Computed values

Calculations on IrMgLa$_{2}$ (Fm$\bar{3}$m) with GGA-PBE yield a formation energy of -0.29 eV/atom.